Simulation summary

PdGa₂Al (Cmcm) by r2SCAN meta-GGA => lightness in the CIE L*a*b* color space 85, redness (a*) 0.00, CIELAB b* -2, chroma (C*ab) 2